Simulation summary

When hexagonal CaPt2 [P63/mmc, #194] is calculated with derived from the RPA on formation and cohesion (on PBEsol's orbitals), the formation energy per calcium atom in the random phase approximation is -2.58 eV.